DFT results

* Al(CH3)2Cp adsorbed on Al/Co-terminated CoAl(110): rev-vdW-DF2 (remark: some starts fell apart, so it may be short-lived) shortest interfacial Al–Co bond, adsorbate Al to surface Co 2.29 Å, shortest Al_ads–Al_surf distance 2.79 Å, shortest interfacial C–Co bond, adsorbate C to surface Co 2.04 Å, shortest interfacial C–Al bond, adsorbate C to surface Al 2.34 Å, shortest interfacial H–Co bond, adsorbate H to surface Co 1.64 Å, maximum Al-C bond length within the adsorbate 2.26 Å